First-principles data

LiGe3SbTe5 (space group R3m), neutral Ge vacancy by r2SCAN+rVV10 -> change in net magnetic moment per vacancy 0.00 μB
double perovskite Sm2NiMnO6, neutral O vacancy (V_O) by DFT-r2SCAN (remark: 4f moments left out) -> change in net magnetic moment per vacancy 0.00 μB
Ca4ZrN4 (space group P-1), neutral N vacancy by DFT-r2SCAN (remark: unsure) -> change in net magnetic moment per vacancy 0.00 μB
tetragonal scheelite BiVO4 (space group I41/a), neutral O vacancy by DFT-HSE06 -> change in net magnetic moment per vacancy 0.00 μB
CaHf(BO3)2 (space group R-3), neutral O vacancy by DFT-r2SCAN -> change in net magnetic moment per vacancy 0.00 μB
Hf2ZrN (space group P63/mmc, #194), neutral N vacancy (V_N) by DFT-r2SCAN -> change in net magnetic moment per vacancy 0.00 μB
galenobismutite (PbBi2S4), neutral Bi vacancy (V_Bi) by r2SCAN+rVV10 -> change in net magnetic moment per vacancy 1 μB
Zn2GeSiP4 (space group I-4, #82), neutral Zn vacancy (V_Zn) by DFT-r2SCAN -> change in net magnetic moment per vacancy 0.00 μB
SrAu3In3 (space group Pmmn, #59), neutral Au vacancy (V_Au) by DFT-r2SCAN -> change in net magnetic moment per vacancy 0.00 μB
BaSrGdBiO6 (space group P-1, #2), neutral Gd vacancy (V_Gd) by DFT-r2SCAN -> change in net magnetic moment per vacancy 8 μB
Mg2VO4 (space group I41/amd), neutral V vacancy by r2SCAN+U -> change in net magnetic moment per vacancy -5 μB
Mg2Ag5Al (space group P4/mmm, #123), neutral Mg vacancy (V_Mg) by DFT-r2SCAN -> change in net magnetic moment per vacancy 0.00 μB